Simulation summary

crystal  functional  VBO (film − the substrate) [eV]  CBO (film − the substrate) [eV]
F-43m ZnS(111)B on Fm-3m CaF2(111), fit 4  r²SCAN+rVV10 with HSE06 band edges  3.23  -2.85
film of Te2O5(100) on CaGa2As2(10-14)  r²SCAN+rVV10 with HSE06 band edges  -3.32  -0.387
film of InGaSb2(001) [zincblende (100)] on NaF(100)  r²SCAN+rVV10 with HSE06 band edges  5.99  -2.73
film of MgTe2O5(010) on InN(10-10)  r²SCAN+rVV10 with HSE06 band edges  -0.106  2.48
film of cubic CsPbBr3(100) on monoclinic Ga2O3(100)  r²SCAN+rVV10 with HSE06 band edges  2.86  -0.281
film of SnTe(110) on TiO2(110) (P4_2/mnm), fit 2  r²SCAN+rVV10 with HSE06 band edges  3.34  0.222
film of ZnSnAs2(100) on Cu2ZnGeTe4(100)  r²SCAN+rVV10 with HSE06 band edges  -0.308  -0.0540
film of BaZnO2(0001) on Cu2O(111)  r²SCAN+rVV10 with HSE06 band edges  -1.00  1.03
film of cubic C(100) on Au2O3(110)  r²SCAN+rVV10 with HSE06 band edges  0.470  3.27
film of SrZn2As2(0001) on rhombohedral Al2O3(0001)  r²SCAN+rVV10 with HSE06 band edges  3.17  -3.93
film of MgO(100) on Rh2S3(001), fit 2  r²SCAN+rVV10 with HSE06 band edges  -0.612  4.94
film of Ba2ZrO4(001) on InSe(0001) (P6_3/mmc)  r²SCAN+rVV10 with HSE06 band edges  0.491  3.98
film of AlP(110) on PbTe(110)  r²SCAN+rVV10 with HSE06 band edges  -0.441  1.44
film of BaMgF4(010) on CuGaSe2(110)  r²SCAN+rVV10 with HSE06 band edges  -5.13  2.97
film of BaZrN2(001) on ZnAl2O4(100)  r²SCAN+rVV10 with HSE06 band edges  3.44  -0.619
film of Na3OCl(110) on GeSe(100), fit 2  r²SCAN+rVV10 with HSE06 band edges  0.109  2.44
film of InSe(0001) (P6_3/mmc) on GaAs(111)A, fit 2  r²SCAN+rVV10 with HSE06 band edges  -1.35  -1.53
R-3m CuGaO2(01-12) on P63/mmc MoSe2(0001), fit 2  r²SCAN+rVV10 with HSE06 band edges  -0.717  0.322
film of NiO(100) on Ag3PO4(110)  r²SCAN+rVV10 with HSE06 band edges  0.0218  2.88
film of Cs2O(0001) on hexagonal MoTe2(0001)  r²SCAN+rVV10 with HSE06 band edges  0.500  1.56
film of CsCl(100) on Si(100)  r²SCAN+rVV10 with HSE06 band edges  -3.88  1.60
Cmc21 Zn2PN3(100) on Pbca HfO2(011), fit 2  r²SCAN+rVV10 with HSE06 band edges  1.96  0.167
film of PdS(101) on AgI(110)  r²SCAN+rVV10 with HSE06 band edges  -0.351  -1.75
film of SnTe(100) on SnO2(100)  r²SCAN+rVV10 with HSE06 band edges  3.62  1.02